DFT results

r2SCAN on HSE06 geometries predicts that a nearest-neighbor C$_{i}$–Sb$_{Si}$ pair in diamond cubic Si (Fd$\bar{3}$m) (charge +2, spin 1/2, about Cs symmetry, nucleus: Si with 1 C at 1.82 Å, 2 Si at 2.33 Å and 1 Sb at 2.68 Å, 1.82 Å from the atom with the most spin) (remark: the isotropic part lacks core polarization) has an isotropic ²⁹Si hyperfine parameter A$_{iso}$ of 32.6 MHz and an axial component b of the ²⁹Si hyperfine tensor (A∥ = a + 2b) of -0.47 MHz.